Simulation summary

Formula; Symmetry; Method; Result
AgIn3; P-6m2, #187; DFT-LDA; "electronic DOS in a window of about ±0.2 eV centered on the Fermi energy 0.404 states/eV per atom; average band velocity magnitude at EF 10.34 10⁵ m/s"
hexagonal rhenium diboride; P63/mmc, #194; MACE-MPA-0 (machine-learned potential); heat of formation -0.44 eV per atom